BaPtTeO6 [P312]
functional: r²SCAN
lowest Γ-point phonon frequency excluding acoustic modes (imaginary reported as negative): 90.24 cm^-1
average electronic part of the relative permittivity: 4.023
long-wavelength index of refraction (isotropic average): 2.006
double refraction (ne − no): -0.337

CaZn2TeO6 [R3]
functional: r²SCAN+D3(BJ)
static relative permittivity: 15

Pb2MgSnTe4 [P4mm]
functional: PET-OMat-S (machine-learned potential)
volume: 33 Å³ per atom

B7N4As3 [I-4m2]
functional: GGA-PBEsol
elastic tensor component C44: 202.4 GPa
νH: 0.189
empirically estimated Vickers hardness: 27.36 GPa
longitudinal wave velocity of the polycrystalline aggregate: 9.895 km s⁻¹
S-wave velocity of the polycrystalline material: 6.131 km s⁻¹
Debye temperature from elastic constants: 975.9 K